Simulation summary

r2SCAN run on α-GaN, pair made of a silicon-for-gallium substitution and a zinc-for-gallium substitution (Si_Ga–Zn_Ga), charge 0, C1 symmetry, local vibrational mode: the 7th highest of 8, in a phonon gap (remark: its lab check passed, but had no case like this) finished: harmonic vibrational frequency shift on substituting ³⁰Si for the defect's ²⁸Si = -5.9 1/cm
r2SCAN run on 4H-SiC in P63mc, pair made of a sulfur-for-carbon substitution and a silicon-on-carbon antisite (S_C–Si_C), 4H polytype, charge +2, C1 symmetry, local vibrational mode: the 3rd highest of 3, mainly a stretch of Si-Si, in a phonon gap (remark: its lab check passed, but had no case like this) finished: harmonic vibrational frequency shift on substituting ³⁰Si for the defect's ²⁸Si = -6.6 1/cm, harmonic LVM isotope shift, ³⁰Si substituted for ²⁸Si at one Si 2.15 Å from the defect's Si = -5.7 1/cm
r2SCAN run on zinc-blende InP in F-43m, Mg on In's site next to P on In's site, charge -1, C1 symmetry, local vibrational mode: the 4th highest of 14 found about its light atoms (remark: further local modes may be missing; may lie within the host's longitudinal optical band) finished: Δω_harm (²⁴Mg → ²⁶Mg at the defect Mg) = -3.7 1/cm
r2SCAN run on A-La2O3, pair made of an yttrium-for-lanthanum substitution and a native oxygen interstitial (Y_La–O_i), charge +2, at a 4-fold site of O, C1 symmetry, local vibrational mode: the 2nd highest of 2 (remark: its lab check passed, but had no case like this; the structure may be metastable in r2SCAN) finished: harmonic isotopic frequency shift on replacing ¹⁶O with ¹⁸O at both O sites of the defect = -25.6 1/cm
r2SCAN run on orthorhombic HfO2 in Pca21, pair made of a silicon-for-hafnium substitution and a tantalum-for-hafnium substitution (Si_Hf–Ta_Hf), charge +1, C1 symmetry, local vibrational mode: the highest of 3 (remark: its lab check passed, but had no case like this; the structure may be metastable in r2SCAN) finished: harmonic vibrational frequency shift on substituting ³⁰Si for the defect's ²⁸Si = -9.4 1/cm, harmonic isotopic shift on replacing ¹⁶O with ¹⁸O at a site 1.67 Å from the defect's Si = -30.0 1/cm